1. YCo2B2 (I4/mmm): DFT-r2SCAN a-axis plasma energy 3.9 eV, plasma frequency ωp along c 5.1 eV
2. TaPt2 (Cmcm): PBEsol + spin-orbit coupling a-axis plasma energy 3.2 eV, plasma frequency along the b axis 4.1 eV, plasma frequency ωp along c 4.3 eV
3. TmNi4P2 (P4_2/mnm): DFT-r2SCAN Drude plasma frequency 2.7 eV, rms electron speed at EF 0.23 ×10⁶ m/s, Allen–Dynes logarithmically averaged phonon energy 21 meV, ħω̄_2 26 meV, λ⟨ω²⟩ 200 meV², energy below which phonons contribute 50% of the EPC constant λ 21 meV
4. Pd5TlAs (P4/mmm): DFT-r2SCAN Drude plasma frequency 3.2 eV, rms electron speed at EF 0.66 ×10⁶ m/s, Allen–Dynes logarithmically averaged phonon energy 12 meV, ħω̄_2 15 meV, λ⟨ω²⟩ 27 meV², energy below which phonons contribute 50% of the EPC constant λ 13 meV